Formula; System; Theory; Remark; Result
bond scission of adsorbed BI3 that gives BI2* and I* on molybdenum (321); -; optB88-vdW//rev-vdW-DF2; "the same calculation in rev-vdW-DF2 missed its lab check; the saddle is mainly another motion than the bond's breaking; a reactant or product has no intact minimum; further bonds break past the saddle"; E_a,app (from the gas-phase reactant) -2.13 eV
reaction Ru(C6H6)(tmm)* → Ru(CH2C(CH)CH2)(C6H6)* + H* on Ru(0001) precovered with 10.1 O per nm²; 1.59 nm² cell, tmm: trimethylenemethane; r2SCAN+rVV10//rev-vdW-DF2; "the same calculation in rev-vdW-DF2 missed its lab check on clean surfaces' barriers; any barrier to entering the layer is left out"; E_a,app (from the gas-phase reactant) -0.24 eV
Ir(acac)3* → Ir(acac)2* + acac* on Al-precovered Ir(211) (4.4 Al/nm²); 1.82 nm² cell, acac: acetylacetonate; RPBE//rev-vdW-DF2; DFT didn't follow the whole path; E_a,app (from the gas-phase reactant) 1.03 eV
reaction Rh(EtCp)(chd)* → Rh(EtCp)* + chd* on Rh(211) precovered with 1.1 (EtCp) per nm²; 1.78 nm² cell, chd: 1,3-cyclohexadiene; rev-vdW-DF2; "this method missed its lab check on clean surfaces' barriers; DFT didn't follow the whole path"; "E_a,app (from the gas-phase reactant) -2.98 eV; E_TS(covered) − E_TS(clean), both relative to the gas phase 0.52 eV"